formula	case	functional	remark	result
the aqueous cleavage of the Hf-N bond of HfF3-NH2 (a cluster model of the oxidised surface of a nitride of Hf) by HCl	3 further explicit waters, etchant at 1 mol/L, its parts already together, a path on which the metal first binds the new group	PBE0-D3(BJ)/SMD//B3LYP-D4	this method missed its lab check; the metal has fewer neighbors than in many solids, so may react far more easily than its film; the metal may hold too few waters; ωB97M-V's barriers on metals are below measured ones	Gibbs energy barrier at 25 °C (largest rise from the reactants or any minimum reached first) 50.3 kJ/mol; log10 of the Eyring rate per bond in s⁻¹ (25 °C, 1 mol/L of preassociated etchant) 4.0
breaking of the Sc-O bond of Sc(OH)2(H2O)-OSi(OH)3 by water in aqueous solution (a model cluster for scandium silicate)	hydrolysis pathway, in pure water, 3 extra water molecules treated explicitly	ωB97M-V/C-PCM//B3LYP-D4	this method missed its lab check; the metal has fewer neighbors than in many solids, so may react far more easily than its film; the metal may hold too few waters; ωB97M-V's barriers on metals are below measured ones; forms with a further bridge, which can be much lower, were left out	Gibbs energy barrier at 25 °C (largest rise from the reactants or any minimum reached first) 55.0 kJ/mol; log10 of the Eyring rate per bond in s⁻¹ (25 °C, in pure water) 3.2
water-induced Hf–O bond scission in aqueous Hf(OH)3-OHf(OH)3 (a molecular model of HfO2)	hydrolysis pathway, in pure water, 4 extra water molecules treated explicitly	ωB97M-V/C-PCM//B3LYP-D4	this method missed its lab check; the metal has fewer neighbors than in many solids, so may react far more easily than its film; the metal may hold too few waters; ωB97M-V's barriers on metals are below measured ones; forms with a further bridge, which can be much lower, were left out	Gibbs energy barrier at 25 °C (largest rise from the reactants or any minimum reached first) 58.8 kJ/mol; log10 of the Eyring rate per bond in s⁻¹ (25 °C, in pure water) 2.5
the aqueous cleavage of the In-P bond of In(OH)2(H2O)-PH2 (a cluster model of InP) by HF	2 further explicit waters, etchant at 1 mol/L, an alternative to the lowest path found, a path on which the metal first binds the new group	ωB97M-V/SMD//B3LYP-D4	this method missed its lab check; the metal has fewer neighbors than in many solids, so may react far more easily than its film; the metal may hold too few waters; ωB97M-V's barriers on metals are below measured ones	Gibbs energy barrier at 25 °C (largest rise from the reactants or any minimum reached first) 96.2 kJ/mol
the aqueous cleavage of the Si-Ge bond of SiH2-Ge on an edge of a ten-atom cage cut from silicon and capped with H, as on a (100) face, with Si elsewhere (a cluster model of SiGe) by water	3 further explicit waters, in pure water, direct path with no adduct	ωB97M-V/SMD//B3LYP-D4	this method missed its lab check; ωB97M-V's barriers for Ge and SiGe are far above those from measured etch rates	Gibbs energy barrier at 25 °C (largest rise from the reactants or any minimum reached first) 97.5 kJ/mol; log10 of the Eyring rate per bond in s⁻¹ (25 °C, in pure water) -4.3
NH2O⁻-induced splitting of GeH(OH)2-SiH3 (SiGe model cluster) at its Ge–Si bond under aqueous conditions	3 additional explicit water molecules, 1 M etchant, associative mechanism	ωB97M-V/C-PCM//B3LYP-D4	this method missed its lab check; ωB97M-V's barriers for Ge and SiGe are far above those from measured etch rates	Gibbs energy barrier at 25 °C (largest rise from the reactants or any minimum reached first) 80.3 kJ/mol; log10 of the Eyring rate per bond in s⁻¹ (25 °C, 1 mol/L of etchant) -1.3
aqueous H2O2 oxidizing the Si-Si bond of the silicon model cluster SiH3-SiH3	2 additional explicit water molecules, 1 M etchant, stepwise oxidation	LC-ωPBE-D3(BJ)/SMD//B3LYP-D4	this method missed its lab check	Gibbs energy barrier at 25 °C (largest rise from the reactants or any minimum reached first) 132.2 kJ/mol; log10 of the Eyring rate per bond in s⁻¹ (25 °C, 1 mol/L of etchant) -10.4
the aqueous cleavage of the Ge-O bond of GeH3-OH by water	3 further explicit waters, in pure water, associative path	PBE0-D3(BJ)/SMD//B3LYP-D4	this method missed its lab check	Gibbs energy barrier at 25 °C (largest rise from the reactants or any minimum reached first) 91.6 kJ/mol; log10 of the Eyring rate per bond in s⁻¹ (25 °C, in pure water) -3.3
the aqueous cleavage of the Ti-O bond of Ti(OH)2F-OTi(OH)3 (a cluster model of TiO2) by HCl	3 further explicit waters, etchant at 1 mol/L, its parts already together, an alternative to the lowest path found, a path on which the metal first binds the new group	ωB97M-V/SMD//B3LYP-D4	this method missed its lab check; the metal has fewer neighbors than in many solids, so may react far more easily than its film; the metal may hold too few waters; ωB97M-V's barriers on metals are below measured ones; forms with a further bridge, which can be much lower, were left out	Gibbs energy barrier at 25 °C (largest rise from the reactants or any minimum reached first) 42.2 kJ/mol
Si–C bond cleavage in the SiC or SiCO cluster model SiF3-CH2Si(OH)3 by OH⁻ in aqueous solution	3 additional explicit water molecules, 1 M etchant, associative mechanism	ωB97M-V/C-PCM//B3LYP-D4	this method missed its lab check	Gibbs energy barrier at 25 °C (largest rise from the reactants or any minimum reached first, even off the path) 145.1 kJ/mol; log10 of the Eyring rate per bond in s⁻¹ (25 °C, 1 mol/L of etchant) -12.6
wet-etch step in which HBr in water breaks the Zn-Te bond of the ZnTe cluster model Zn(OH)(H2O)2-TeH	with 3 extra waters treated explicitly, 1 mol L⁻¹ preassembled etchant, metal first coordinates the incoming group	ωB97M-V/C-PCM//B3LYP-D4	this method missed its lab check; the metal has fewer neighbors than in many solids, so may react far more easily than its film; the metal may hold too few waters; ωB97M-V's barriers on metals are below measured ones	Gibbs energy barrier at 25 °C (largest rise from the reactants or any minimum reached first) 44.2 kJ/mol; log10 of the Eyring rate per bond in s⁻¹ (25 °C, 1 mol/L of preassociated etchant) 5.0
aqueous cleavage of the Si-O bond of Si(OH)-O at a corner of the cage Si4O6, whose other corners bear H (a cluster model of SiO2) by water (helped by H3PO4)	explicit solvation by 3 further H2O, 1 mol dm⁻³ etchant, associative mechanism as an alternative to the lowest route found	ωB97M-V/SMD//B3LYP-D4	this method missed its lab check	Gibbs energy barrier at 25 °C (largest rise from the reactants or any minimum reached first) 73.7 kJ/mol
Si–N bond cleavage in water of the SiRN model cluster Si(SiH3)3–NHSiH3 by OH⁻	3 additional explicit water molecules, 1 M etchant, associative mechanism	ωB97M-V/SMD//B3LYP-D4	this method missed its lab check; ωB97M-V's Si-N barriers are far below those from measured etch rates	Gibbs energy barrier at 25 °C (largest rise from the reactants or any minimum reached first) 59.9 kJ/mol; log10 of the Eyring rate per bond in s⁻¹ (25 °C, 1 mol/L of etchant) 2.3; log10 of the second-order Eyring rate constant per bond in L mol⁻¹ s⁻¹ (25 °C, dilute limit) 2.3
aqueous cleavage of the Si-O bond of Si(C(CH3)3)(OH)2-OSiH3 (a cluster model of a low-k film or a silane's monolayer) by HF	3 additional explicit water molecules, 1 M etchant, associative mechanism	ωB97M-V/SMD//B3LYP-D4	this method missed its lab check	Gibbs energy barrier at 25 °C (largest rise from the reactants or any minimum reached first) 76.0 kJ/mol; log10 of the Eyring rate per bond in s⁻¹ (25 °C, 1 mol/L of etchant) -0.5; log10 of the second-order Eyring rate constant per bond in L mol⁻¹ s⁻¹ (25 °C, dilute limit) -0.5
cleavage of the Si–Si bond in the Si cluster model SiH(SiH3)2-SiH3 by aqueous HF2⁻	no extra explicit H2O, [etchant] = 1 M, direct route, no adduct	PBE0-D3(BJ)/SMD//B3LYP-D4	this method missed its lab check; B3LYP-D4 and ωB97M-V disagree, so the saddle may be misplaced; a lower path may exist; with so few waters the barrier may be far off	Gibbs energy barrier at 25 °C (largest rise from the reactants or any minimum reached first) 91.9 kJ/mol; log10 of the Eyring rate per bond in s⁻¹ (25 °C, 1 mol/L of etchant) -3.3
B-O cleavage by aqueous H2PO4⁻ etchant in a BF2-OSi(OH)3 cluster model of BSG (borosilicate glass)	3 additional explicit water molecules, 1 M etchant, associative mechanism	ωB97M-V/SMD//B3LYP-D4	this method missed its lab check; rough, as its top isn't a saddle	Gibbs energy barrier at 25 °C (largest rise from the reactants or any minimum reached first) 72.3 kJ/mol; log10 of the Eyring rate per bond in s⁻¹ (25 °C, 1 mol/L of etchant) 0.1